DFT results

| compound | case | theory | remark | result |
|---|---|---|---|---|
| clean W(110) | reaction MoO2Br2 → MoO2Br* + Br*, lateral cell area: 1.13 nm² | optB88-vdW//r2SCAN+rVV10 | r2SCAN+rVV10 missed its lab check on barriers; a higher saddle may lie on the way; the saddle may be that of another motion | transition-state energy (relative to the separated reactants) -4.97 eV; largest barrier from a minimum on the path itself 0.17 eV |
| clean Mo(110) | H2 adsorbed on a full inhibitor layer of pyridine (bound by pyridine → C5H4N* + ½ H2; 4.6 per nm²), supercell area 1.54 nm², p_gas = 10 Pa | transition-state theory on r2SCAN+rVV10 | this method missed its lab check on layers' densities and losses | log10 of the equilibrium fractional coverage by the intact molecule, ignoring reactions (250 °C) -7.7 |
| TiN(100) (clean surface) | reaction Mo(CO)6 → Mo(CO)5* + CO* at a full inhibitor layer of benzotriazole (bound by benzotriazole → C6H4N3* + ½ H2; 5.0 per nm²), supercell area 1.78 nm², p_gas = 10 Pa | transition-state theory on optB88-vdW//r2SCAN+rVV10 | not checked against measurements; from a constrained structure, not a true saddle; with estimated vibrations | log10 of the rate constant of the reaction from the adsorbed state in s⁻¹ (250 °C) -63.6 |
| SiC (4H polytype, (0001) surface, one H bound to each top Si) | RuO4 adsorbed, supercell area 0.98 nm², p_gas = 10 Pa | transition-state theory on HSE06-D3(BJ)//r2SCAN+rVV10 | not checked against measurements; on the hexagonally stacked one of this polytype's two terraces | log10 of the equilibrium fractional coverage by the intact molecule, ignoring reactions (250 °C) -7.8 |
| Si(100)-(2×1), with one NH2 and one H on each dimer, and every NH2 on the same side of the row | MoCl5 adsorbed on a full inhibitor layer of butanethiol (bound by BuSH + NH2* → C4H9S* + NH3; 3.4 per nm²), less one molecule per cell,, 1.18 nm² cell | rev-vdW-DF2//r2SCAN+rVV10 | not checked against measurements | molecular adsorption energy (negative if bound) -1.12 eV |
| OH-terminated amorphous HfO2 (6.7 OH nm⁻²) | reaction O-H* + Hf(NEtMe)4 → O-Hf(NEtMe)3* + HNEtMe (Hf(NEtMe)4 = tetrakis(ethylmethylamido)hafnium), supercell area 1.19 nm², p_gas = 10 Pa | transition-state theory on r2SCAN+rVV10 | this method missed its lab check on sticking probabilities; an upper limit; crowded by its periodic images; includes a rearrangement of the surface; one patch of a glass that a learned potential made | log10 of the net rate per site in s⁻¹, ignoring competing reactions (150 °C) 4.1; log10 of the net rate per site in s⁻¹, ignoring competing reactions (250 °C) 4.1; log10 of the net rate per site in s⁻¹, ignoring competing reactions (350 °C) 4.0; log10 of the net rate per site in s⁻¹, ignoring competing reactions (450 °C) 4.0 |
| model SiOCH: methylated a-SiO2, 2.8 Si-CH3 nm⁻², 1.4 OH nm⁻² | reaction Mo(PhEt)2 → Mo(PhEt)* + PhEt (Mo(PhEt)2 = bis(ethylbenzene)molybdenum), supercell area 1.45 nm², p_gas = 10 Pa | transition-state theory on optB88-vdW//r2SCAN+rVV10 | r2SCAN+rVV10 missed its lab check on sticking probabilities; a higher saddle may lie on the way; a lower path may exist; an approximate top, which may be no true saddle; one patch of a glass that a learned potential made; the saddle covers only part of the step; the saddle may be that of another motion; the slab may have a lower form | Arrhenius activation energy of the reaction from the adsorbed state (250 °C) 2.24 eV; log10 of the reverse rate constant in s⁻¹ (250 °C) 12.8; log10 of the reaction probability per collision (250 °C) -19.2 |
| bare Cu(111) | reaction [C7H7N]H* + Ru(EtCp)2 → [C7H7N]Ru(EtCp)* + EtCpH (Ru(EtCp)2 = bis(ethylcyclopentadienyl)ruthenium) at a full inhibitor layer of p-toluidine (bound by toluidine → C7H8N* + ½ H2; 4.0 per nm²), less one molecule per cell,, 1.48 nm² cell, gas at 10 Pa | transition-state theory on optB88-vdW//r2SCAN+rVV10 | not checked against measurements; a lower path may exist; a spectator ligand has slipped on or left its metal; with estimated vibrations | log10 of the rate constant of the reaction from the adsorbed state in s⁻¹ (250 °C) -6.6 |
| clean Ru(0001) | reaction Ru(tmm)(CO)3 → Ru(tmm)(CO)2* + CO* (Ru(tmm)(CO)3 = tricarbonyl(trimethylenemethane)ruthenium) at a full inhibitor layer of phenol (bound by phenol → C6H5O* + ½ H2; 2.5 per nm²), supercell area 1.57 nm², p_gas = 10 Pa | transition-state theory on optB88-vdW//r2SCAN+rVV10 | not checked against measurements; from a constrained structure, not a true saddle; the inhibitors move aside, over an unknown barrier; the top may be a constrained point on the way into the layer; with estimated vibrations | Arrhenius activation energy of the reaction from the adsorbed state (250 °C) 1.31 eV; log10 of the rate constant of the reaction from the adsorbed state in s⁻¹ (250 °C) -0.6; log10 of the reverse rate constant in s⁻¹ (250 °C) 4.4; log10 of the forward rate per site in s⁻¹, ignoring the reverse reaction (250 °C) -8.3 |
| Co native oxide surface model: wurtzite CoO(0001), 5.7 OH/nm², all bridging | reaction [C4H9O3P]H* + HfCl4 → [C4H9O3P]HfCl3* + HCl at a full inhibitor layer of butylphosphonic acid (bound by BuPO3H2 → PC4H10O3* + H*; 2.8 per nm²), supercell area 1.40 nm², p_gas = 10 Pa | transition-state theory on optB88-vdW//r2SCAN+rVV10 | not checked against measurements; a chelated product may be lower; the rate leaves out the wait in a deeper state, so may be far too fast; this method nearly closes the oxide's gap; with estimated vibrations | Arrhenius activation energy of desorption of the gaseous product (250 °C) 0.46 eV; log10 of the rate constant of desorption of the gaseous product in s⁻¹ (250 °C) 11.5 |
| OH-terminated amorphous Al2O3 (7.2 OH nm⁻²) | reaction O-H* + SiHCl3 → O-SiCl3* + H2, lateral cell area: 1.11 nm² | ωB97M-V//r2SCAN+rVV10 | not checked against measurements; one patch of a glass that a learned potential made; other bonds change too; the slab has a lower form | reaction energy (from the separated reactants to the adsorbed products) -1.40 eV |
| rutile SnO2(110) with 4.7 nm⁻² terminal OH and 4.7 nm⁻² bridging OH | (cyclopentadienyl)tris(dimethylamido)hafnium adsorbed, lateral cell area: 1.29 nm² | transition-state theory on optB88-vdW//r2SCAN+rVV10 | not checked against measurements; an electron probably moves on adsorption; sensitive to the slab's thickness | Arrhenius activation energy of molecular desorption (250 °C) 1.05 eV; log10 of the rate constant of molecular desorption in s⁻¹ (150 °C) 6.5; log10 of the rate constant of molecular desorption in s⁻¹ (250 °C) 8.9; log10 of the rate constant of molecular desorption in s⁻¹ (350 °C) 10.5; log10 of the rate constant of molecular desorption in s⁻¹ (450 °C) 11.6 |
| β-Si3N4(0001) surface terminated with 6.0 Si-H and 6.0 NH groups per nm² | bis(cyclopentadienyl)ruthenium adsorbed, supercell area 1.50 nm², p_gas = 10 Pa | transition-state theory on optB88-vdW//r2SCAN+rVV10 | not checked against measurements | log10 of the equilibrium fractional coverage by the intact molecule, ignoring reactions (250 °C) -6.5 |
| hydroxylated monoclinic ZrO2(-111), with 4.5 bridging OH per nm², carrying the product of O-H* + Ru(PhEt)(Et-chd) → O-Ru(PhEt)(Et-chd·H)* | reaction Ru(PhEt)(Et-chd·H)* + H2 → RuH(PhEt)(Et-chd·H)* + H* (with that H on an atom that held the fragment), 1.33 nm² cell | HSE06-D3(BJ)//r2SCAN+rVV10 | not checked against measurements; a higher saddle may lie on the way; a lower path may exist; an unconfirmed saddle; the reference surface relaxed to a lower form; the surface rearranged as it relaxed | transition-state energy (relative to the separated reactants) 0.76 eV |
| pristine NiSi(010) in the Pnma setting, where b is the smallest lattice parameter | reaction [C4H9S]* + Hf(NMe2)4 → NMe2* + [C4H9S]Hf(NMe2)3 (Hf(NMe2)4 = tetrakis(dimethylamido)hafnium) at a full inhibitor layer of butanethiol (bound by BuSH → C4H9S* + H*; 4.4 per nm²), lateral cell area: 1.13 nm² | optB88-vdW//r2SCAN+rVV10 | not checked against measurements; crowded by its periodic images; from a constrained structure, not a true saddle; the slab has a lower form | activation barrier (from the adsorbed state) 4.35 eV |
| amorphous WO3 with 4.1 OH per nm² (a model of tungsten's native oxide), carrying the product of O-H* + Mo(MeCp)(CO)2(NO) → O-Mo(CO)2(NO)* + MeCpH | reaction Mo(CO)2(NO)* + H2 → MoH(CO)2(NO)* + H* (with that H on an atom that held the fragment), supercell area 1.46 nm², p_gas = 10 Pa | transition-state theory on HSE06-D3(BJ)//r2SCAN+rVV10 | not checked against measurements; a lower path may exist; includes a rearrangement of the surface; one patch of a glass that a learned potential made; the path was followed in a higher electronic state; the precursor's own reaction is doubtful; the product can fall back, so it assumes a further step that takes 1 s; with estimated vibrations | log10 of the net rate per site in s⁻¹, ignoring competing reactions (150 °C) -20.1; log10 of the net rate per site in s⁻¹, ignoring competing reactions (250 °C) -18.0; log10 of the net rate per site in s⁻¹, ignoring competing reactions (350 °C) -16.5; log10 of the net rate per site in s⁻¹, ignoring competing reactions (450 °C) -15.5 |
| amorphous MoO3 with 4.1 OH per nm² (a model of molybdenum's native oxide), carrying the product of Mo(cht)(CO)3 → Mo(cht)(CO)2* + CO | reaction Mo(cht)(CO)2* + H2 → MoH(cht)(CO)2* + H* (with that H on an atom that held the fragment), supercell area 1.46 nm², p_gas = 10 Pa | transition-state theory on optB88-vdW//r2SCAN+rVV10 | not checked against measurements; a higher saddle may lie on the way; a lower path may exist; a spin crossing wasn't calculated; one patch of a glass that a learned potential made; the adsorbed and transition states count from slightly different forms of the surface; the precursor's own reaction is doubtful; the reference surface relaxed to a lower form; the surface rearranged as it relaxed; with estimated vibrations | log10 of the rate constant of the reaction from the adsorbed state in s⁻¹ (250 °C) -7.6 |